{"compound": "ZrFe₅", "space_group": "F4̄3m, cubic", "system": "at 5 GPa", "method": "r²SCAN", "total magnetic moment per atom [μ_B/atom]": 1.9}
{"compound": "Ti₃Ni₂Ga", "space_group": "P4/mmm, tetragonal", "system": "on the lattice of Sc3Ni2Ga", "method": "WC", "total magnetic moment per atom [μ_B/atom]": 0.3}
{"compound": "Fe3Rh", "space_group": "Pm-3m", "method": "LDA", "remark": "not the ground state", "total magnetic moment per atom [μ_B/atom]": 0.0, "experimental value": "Fe0.75Rh0.25 (alloy): saturation moment per atom = 2.39 μB (0 K)"}
{"compound": "CaFeOTe", "space_group": "P2₁/m, monoclinic", "system": "on the lattice of CaFeOSe", "method": "r2SCAN+rVV10", "total magnetic moment per atom [μ_B/atom]": 0.0}
{"compound": "VAu", "space_group": "P4/nmm, tetragonal", "method": "LDA", "total magnetic moment per atom [μ_B/atom]": 0.2}
{"compound": "ZrIr₂Fe", "space_group": "P4/mmm, tetragonal", "method": "r²SCAN", "remark": "doubtful: it relaxed to a cell whose proportions differ from the given one's by over 8%", "total magnetic moment per atom [μ_B/atom]": 0.9}
{"compound": "stannite CuMn₂InSe₄", "system": "-1.5% biaxial strain in the (001) plane", "method": "PBEsol", "total magnetic moment per atom [μ_B/atom]": 0.0}
{"compound": "VPb2Cl6", "space_group": "C2/m", "method": "PBEsol+SOC", "total magnetic moment per atom [μ_B/atom]": 0.3}
{"compound": "Co₄Ti₃Ni", "space_group": "Im3̄m, cubic", "method": "r²SCAN", "total magnetic moment per atom [μ_B/atom]": 0.4}
{"compound": "MnAu", "space_group": "P4/mmm, tetragonal", "method": "PBEsol", "total magnetic moment per atom [μ_B/atom]": 0.0}
{"compound": "LiInMn₂Sn₂", "space_group": "Imma, orthorhombic", "method": "PBEsol", "remark": "doubtful: two programs disagree under PBEsol", "total magnetic moment per atom [μ_B/atom]": 0.8}
{"compound": "TiCrNiAl", "space_group": "F4̄3m, cubic", "system": "+2.4% uniaxial strain along [001]", "method": "HSE06", "total magnetic moment per atom [μ_B/atom]": 1.2}